Q: What does HSEsol give for the (010) surface of Ba2CaUO6 in P21/c (6.1 Å film)?
A: The CBM depth below vacuum is 1.98 eV.

Task: estimate the r2SCAN+rVV10 result for the (110) surface of wolframite-type magnesium molybdate (10.9 Å thick layer).
Answer: CBM depth below vacuum 4.46 eV

Task: estimate the r2SCAN result for the (100) surface of magnesium telluride in P42/mnm (15.5 Å thick layer).
Answer: CBM depth below vacuum 3.41 eV

Task: estimate the PBEsol result for the (100) surface of Br2 Cl1 Tl3 in Immm (11.5 Å thick layer).
Answer: CBM depth below vacuum 3.39 eV

Task: estimate the HSE06 result for the (100) surface of LuScO3 in Pnma (8.4 Å film).
Answer: CBM depth below vacuum 2.30 eV

Q: What does PBEsol give for the (110) surface of ordered Cs0.2Rb0.8Br in I4/mmm (3.5 Å thick layer)?
A: The CBM depth below vacuum is 1.44 eV.

Task: estimate the r2SCAN+D3(BJ) result for a 2D form of Hf1 S8 Ti1 Zr2 in Pm (1-layer).
Answer: CBM depth below vacuum 5.61 eV

Task: estimate the HSE06 result for the (110) surface of Mg1 N2 Zr1 in I41/amd (4.7 Å thick layer).
Answer: CBM depth below vacuum 3.13 eV

Task: estimate the r2SCAN result for the (100) surface of Pb1 Se2 Sn1 in P4/nmm (8.7 Å thick layer) (remark: doubtful: this method may have relaxed the cell to another structure than the given one).
Answer: CBM depth below vacuum 3.60 eV

Q: What does HSEsol give for the (11-20) surface of RbLiRuF6 in P312 (10.6 Å film) (remark: doubtful)?
A: The CBM depth below vacuum is 5.70 eV.

Q: What does r2SCAN give for the (100) surface of orthorhombic LuGaO3 (8.3 Å thick layer)?
A: The CBM depth below vacuum is 3.43 eV.

Task: estimate the TM result for the (010) surface of Ga1 In1 S2 Se1 in Cm (3.8 Å thick layer).
Answer: CBM depth below vacuum 3.67 eV

Q: What does GAM give for the (110) surface of HfTiSe4 in Imma (7.7 Å film)?
A: The CBM depth below vacuum is 5.12 eV.

Task: estimate the r2SCAN result for the (010) surface of Cd3 S1 Se2 in Cc (19.1 Å thick layer).
Answer: CBM depth below vacuum 4.53 eV

Task: estimate the BEEF-vdW result for a 2D form of Bi4 Sb2 Se1 Te8 in Cm (1-layer) (remark: doubtful).
Answer: CBM depth below vacuum 4.64 eV

Task: estimate the LDA result for the (010) surface of Au1 N1 Sr2 in P21/m (7.8 Å thick layer).
Answer: CBM depth below vacuum 3.09 eV

Q: What does PBEsol give for the (010) surface of ordered MgS0.5Se0.5 in Pmmn (21.3 Å thick layer)?
A: The CBM depth below vacuum is 3.10 eV.

Task: estimate the LAK result for the (11-20) surface of Mg2Cd3SSe4 in R3m (8.4 Å film).
Answer: CBM depth below vacuum 3.75 eV

Task: estimate the r2SCAN+SOC result for the (010) surface of Au1 S2 Sc1 Se1 Sn1 in Cmcm (21.0 Å thick layer).
Answer: CBM depth below vacuum 3.97 eV

Q: What does PBEsol give for the (10-10) surface of lanthanum indate in P63/mmc (13.2 Å thick layer)?
A: The CBM depth below vacuum is 3.43 eV.

Task: estimate the PBEsol result for the (010) surface of ordered Si0.5Ge0.25Sn0.25 in Fmm2 (H-terminated 14.5 Å slab).
Answer: CBM depth below vacuum 3.96 eV

Q: What does r2SCAN+rVV10 give for a sheet of HPbOI?
A: The CBM depth below vacuum is 2.94 eV.

Q: What does HSE12s give for the (110) surface of Ag1 Bi1 Sr2 in Fm-3m (11.2 Å thick layer)?
A: The CBM depth below vacuum is 2.82 eV.

Q: What does HSE06@PBE give for the (010) surface of As5 Ga6 P1 in Cm (17.9 Å thick layer)?
A: The CBM depth below vacuum is 3.77 eV.